{"compound": "adsorbed cyclic C(CCH2)CCHCHCH on the NiAl(110) surface exposing both Al and Ni", "method": "optB88-vdW//rev-vdW-DF2", "remark": "the same calculation in rev-vdW-DF2 missed its lab check", "formation energy relative to CH4(g) and H2(g) [eV]": 8.43}
{"compound": "Rh(C2H4)2Cp adsorbed on Rh(211)", "method": "rev-vdW-DF2", "remark": "this method missed its lab check; some starts fell apart, so it may be short-lived", "formation energy (against Rh(C2H4)2Cp(g)) [eV]": -2.97, "formation energy with Rh(s), CH4(g) and H2(g) as reference states [eV]": 7.42}
{"compound": "SiH2I* on the Ni-terminated δ-Ni2Si(100) surface (axes b < a < c)", "method": "RPBE//rev-vdW-DF2", "remark": "the same calculation in rev-vdW-DF2 missed its lab check; a pose with a barely broken bond is lower; some starts fell apart, so it may be short-lived", "energy of formation from SiH4(g), HI(g) and H2(g) [eV]": -2.10}
{"compound": "adsorbed cyclic CH(SiI2)CHCHCHCH on the Ti5Si3(0001) surface exposing both Si and Ti", "method": "rev-vdW-DF2", "remark": "this method missed its lab check; the surface itself rearranges; the program warned about an electronic state", "formation energy referenced to gas-phase HI, SiH4, CH4 and H2 [eV]": 1.21}
{"compound": "SiI adsorbed on Cu(111)", "method": "RPBE//rev-vdW-DF2", "remark": "the same calculation in rev-vdW-DF2 missed its lab check", "energy of formation from SiH4(g), HI(g) and H2(g) [eV]": -0.61}
{"compound": "interstitial O2 in amorphous Ga-Zn-O (Ga:Zn = 1:1)", "system": "void-adjacent site where it sits as triplet O2 in charge state 0, neither O bonded to a metal, E_F at the CBM, relative to O2 gas", "method": "DD-PBE0", "remark": "a learned potential made the glass; not checked against measurements, and a related check on crystals missed; without dispersion; one site in one model", "energy of formation for charge state 0 [eV]": 1.11, "energy of formation for charge state -1 [eV]": -0.07}
{"compound": "CH2CHC adsorbed on Al-terminated Al3Ti(110)", "method": "rev-vdW-DF2", "remark": "this method missed its lab check", "formation energy relative to CH4(g) and H2(g) [eV]": 3.28}
{"compound": "CHCCCHCC adsorbed on Ru(10-11)", "method": "RPBE//rev-vdW-DF2", "remark": "the same calculation in rev-vdW-DF2 missed its lab check", "formation energy relative to CH4(g) and H2(g) [eV]": 7.92}
{"compound": "O_i in a-In-Ga-Zn-O (In:Ga:Zn = 1:1:2)", "system": "at a site where it rests at charge 0 as a peroxide ion, with O bonded to Zn at 1.98 Å, In at 2.30 Å, In at 2.33 Å, and O bonded to Zn at 2.05 Å, Zn at 2.30 Å, Fermi level at the conduction band minimum, against ½O2", "method": "r2SCAN meta-GGA", "remark": "a learned potential made the glass; not checked against measurements, and a related check on crystals missed; one site in one model", "energy of formation for charge state -2 [eV]": -1.50}
{"compound": "BF on Mo(321)", "method": "optB88-vdW//rev-vdW-DF2", "remark": "the same calculation in rev-vdW-DF2 missed its lab check", "energy of formation from BH3(g), HF(g) and H2(g) [eV]": -2.70}
{"compound": "surface-bound SiHI on silicon-terminated Mo3Si(110)", "method": "optB88-vdW//rev-vdW-DF2", "remark": "the same calculation in rev-vdW-DF2 missed its lab check", "energy of formation from SiH4(g), HI(g) and H2(g) [eV]": -1.87}
{"compound": "Co(CO)2(NO) adsorbed on Al/Co-terminated CoAl(110)", "method": "r2SCAN+rVV10//rev-vdW-DF2", "remark": "the same calculation in rev-vdW-DF2 missed its lab check; the slab's lower magnetic state isn't used", "ΔE_form, energy zero set by solid Co and CH4, H2O, NH3 and H2 gases [eV]": 4.74}
{"compound": "Si-terminated PtSi(011) slab (axes b < a < c) carrying adsorbed SiI2CH3", "method": "optB88-vdW//rev-vdW-DF2", "remark": "the same calculation in rev-vdW-DF2 missed its lab check", "formation energy referenced to gas-phase CH4, SiH4, HI and H2 [eV]": -2.74}
{"compound": "SiH2F(ads) on the mixed Mo–Si termination of tetragonal MoSi2(110)", "method": "optB88-vdW//rev-vdW-DF2", "remark": "the same calculation in rev-vdW-DF2 missed its lab check", "energy of formation from HF(g), SiH4(g) and H2(g) [eV]": -2.22}
{"compound": "surface-bound Ru(C6H6) on aluminum-terminated RuAl(100)", "method": "optB88-vdW//rev-vdW-DF2", "remark": "the same calculation in rev-vdW-DF2 missed its lab check", "formation energy with Ru(s), CH4(g) and H2(g) as reference states [eV]": 5.49}
{"compound": "Al adatom on the (100) surface of fcc Al", "system": "ideal truncation of the bulk crystal", "method": "r2SCAN meta-GGA", "remark": "not checked against measurements", "formation energy with respect to the bulk [eV]": 0.48}